Calculated properties

crystal, space group, functional, result
monoclinic F8Li2NaPd, P2/m, r2SCAN meta-GGA, shortest Pd–F bond length 1.92 angstrom; nearest-neighbour F–F distance 1.93 angstrom; shortest Li–F bond length 2.00 angstrom; shortest Na–F bond length 2.27 angstrom
tetragonal Cl4OPu, I4/m, r2SCAN+rVV10, shortest Pu–O bond length 2.02 angstrom; shortest Pu–Cl bond length 2.46 angstrom
monoclinic Br6Co2Pd, C2/c, r2SCAN+U+rVV10, shortest Co–Br bond length 2.42 angstrom; shortest Pd–Br bond length 2.46 angstrom
monoclinic Al2Au2S3Se, C2, r2SCAN meta-GGA, shortest Al–S bond length 2.28 angstrom; shortest Au–S bond length 2.34 angstrom; shortest Al–Se bond length 2.36 angstrom
NaZrO(PO4), C2/c, r2SCAN meta-GGA, shortest P–O bond length 1.54 angstrom; shortest Zr–O bond length 1.99 angstrom; shortest Na–O bond length 2.20 angstrom
tetragonal LuOOsP, P4/nmm, r2SCAN meta-GGA, shortest Lu–O bond length 2.22 angstrom; shortest Os–P bond length 2.33 angstrom
orthorhombic O5RhSr2, Pnma, r2SCAN meta-GGA, shortest Rh–O bond length 1.85 angstrom; shortest Sr–O bond length 2.47 angstrom
tetragonal AlFeMn, I4mm, r2SCAN meta-GGA, shortest Fe–Al bond length 2.55 angstrom; shortest Mn–Fe bond length 2.57 angstrom
trigonal Pr2S2Te, P-3m1, r2SCAN+rVV10, shortest Pr–S bond length 2.80 angstrom; shortest Pr–Te bond length 3.40 angstrom
Sr(VO)2(PO4)2·4H2O, Cc, r2SCAN+U, shortest H–O bond length 0.97 angstrom; shortest P–O bond length 1.53 angstrom; shortest V–O bond length 1.60 angstrom; shortest Sr–O bond length 2.54 angstrom
triclinic As2CoCuO7, P1, r2SCAN+U, shortest As–O bond length 1.63 angstrom; shortest Cu–O bond length 1.96 angstrom; shortest Co–O bond length 1.99 angstrom
tetragonal La4Mn3Sb8, I-42m, r2SCAN+rVV10, shortest Mn–Sb bond length 2.74 angstrom; nearest-neighbour Sb–Sb distance 3.11 angstrom; shortest La–Sb bond length 3.33 angstrom